Simulation summary

* pyrochlore Sn2Bi2O7 (space group Fd-3m): derived from a search for surface states (r²SCAN) (remark: the crystal distorts in a learned potential) semi-local surface gap normalised to the bulk value, Eg,surf/Eg,bulk 75 %
* PtICl (space group R-3m), (12-32) surface: r²SCAN+rVV10 γ_surf 0.2 J m-2
* GaV4C3 (space group P63/mmc), neutral vacancy on the gallium sublattice (v_Ga): DFT (r2SCAN) net magnetic moment of the vacancy supercell relative to the pristine supercell 0.00 Bohr magnetons
* NiTi4Sb2 (space group I4/mcm): DFT (r2SCAN) highest magnetic moment on any atom 0.50 Bohr magnetons, Js 0.00 T, abs(P(EF)) 0.00 %, ferromagnetic stabilization energy relative to the lowest competing magnetic order -12 meV per magnetic atom
* TiMgN2 (space group I41/amd): DFT (r2SCAN) volume 10 Å³/atom
* Ta2ScLuO8 (space group P2), (11-1) facet: DFT (r2SCAN) γ_surf 1.2 J m-2
* PbNiY (space group Pnma): DFT (r2SCAN) density 9.31 g/cm3, ΔE vs. competing phases 0 meV/atom, cohesive energy per atom 4.36 eV atom⁻¹, N(EF) 0.49 per eV per atom
* CoB (space group Pnma), interstitial hydrogen (H_i): DFT (r2SCAN) binding energy of a single interstitial H atom -1.25 eV, partial atomic volume of a single added H atom 2.5 Å^3, change in total cell magnetisation on addition of one hydrogen atom 0.00 Bohr magnetons
* TcHg8As7P8 (space group P1): r²SCAN+rVV10 volume 24 Å³/atom
* Mo2Ag2O7 (space group P-1): DFT (r2SCAN) shear modulus 18 GPa, modulus of elasticity 49 GPa
* ordered InSe0.75S0.25 (space group P63mc): the study of doping limits (r²SCAN+rVV10, against HSE06's band edges) E_CBM − E_pin for n-type doping -0.72 eV, E_pin(p-type) − E_VBM -0.14 eV
* calcite-type InBO3: PBEsol with ACBN0's U's average ACBN0 Hubbard U on the p orbitals of the most electronegative anion 8.3 eV
* Nb6GeSb (space group Pm-3): DFT (r2SCAN) theoretical band gap Eg 0.0 eV
* InSrBaSbO6 (space group F-43m): hybrid DFT (HSE06) theoretical band gap Eg 2.9 eV
* ZrHf2Ge2 (space group P4/mbm): DFT (r2SCAN) density 10.37 g/cm3, ΔE vs. competing phases 4 meV/atom, cohesive energy per atom 6.05 eV atom⁻¹, N(EF) 0.67 per eV per atom
* GaCo3Fe2 (space group P-3m1), (10-14) facet: DFT (r2SCAN) fluorine adsorption energy calculated with the r²SCAN functional -1.253 eV
* BeFe (space group Pm-3m), ISPIN = 1: DFT (r2SCAN) theoretical band gap Eg 0.0 eV
* BaPt2O6 (space group P-31m): DFT (r2SCAN) shear modulus 34 GPa, modulus of elasticity 91 GPa
* Nb8Sr16PO24N7 (space group P2/m): DFT (r2SCAN) theoretical band gap Eg 0.3 eV
* Mg2NF (space group I41/amd): r²SCAN+rVV10 density 3.12 g/cm3, ΔE vs. competing phases 1 meV/atom, cohesive energy per atom 4.39 eV atom⁻¹; vs expt.: density = 3.07 g/cm³ (tetragonal, X-ray density, powder X-ray diffraction)
* WHg7Ag8Sb8Se16 (space group P1): r²SCAN+rVV10 E_f 0.0 eV atom⁻¹
* normal spinel TiMg2O4, ISPIN = 1: DFT (r2SCAN) shear modulus 88.6 GPa, modulus of elasticity 226 GPa
* Mg2GeO4 (space group Fd-3m): DFT (r2SCAN) net magnetic moment μ 0.0 μ_B/atom
* HgCuSe2 (space group I-42d), (103) facet: r²SCAN+rVV10 WF 5.4 eV
* MoCu8Ag16P7Se32 (space group P1): DFT (r2SCAN) volume 23 Å³/atom
* AlZn2CuSe4 (space group I-42m), interstitial sodium (Na_i): a hydrogen-like model (on r²SCAN's band mass) (remark: a hydrogen-like estimate) donor ionization energy ΔED from the conduction band edge 0.02 eV, deepest defect transition level, from the nearer of the VBM and CBM 0.02 eV
* RuV2Ti2 (space group I4/mmm): DFT (r2SCAN) density 6.70 g/cm3, ΔE vs. competing phases -7 meV/atom, cohesive energy per atom 5.36 eV atom⁻¹, N(EF) 0.65 per eV per atom
* GaZnAsS (space group Pmm2): HSE06+D3 volume 21 Å³/atom
* Li3YNi8 (space group R3m), (10-11) surface: DFT (r2SCAN) γ_surf 1.7 J m-2
* HfSeS (space group P3m1): r²SCAN+rVV10 bulk modulus K 37 GPa
* A15 Nb3Te, interstitial boron (B_i): DFT (r2SCAN) binding energy of a single interstitial B atom -2.78 eV, partial atomic volume of a single added B atom 14.7 Å^3, change in total cell magnetisation on addition of one boron atom 0.00 Bohr magnetons
* Nb4BaO11 (space group P6322), (10-10) facet: DFT (r2SCAN) γ_surf 0.9 J m-2